Computed values

Within SevenNet-l3i5 (machine-learned potential), TaNbP2 (Pc) (+3% biaxial strain in the (001) plane, other dimensions held) is found to have an energy difference ΔE with respect to the unstrained lattice of 44.49 meV/atom and an average in-plane stress (σxx + σyy)/2 (tensile > 0) of 13.87 GPa.